crystal & system & theory & remark & C_Q(⁷¹Ga) [MHz] & asymmetry parameter η of the electric field gradient tensor \\
\hline
a-Ga2O3 & Ga atom (bonded to 4 O; 3.67 Å from the defect) at an O vacancy holding one H (charge -1; as H on metal; the missing O was bonded to 3 Ga; nearest metals Ga at 1.5 Å, Ga at 1.8 Å, Ga at 2.2 Å, Ga at 3.3 Å and Ga at 3.4 Å) & DFT (r2SCAN) & such values missed their lab check; a learned potential made the glass; metals trap two of the electrons & -13.2 & 0.71 \\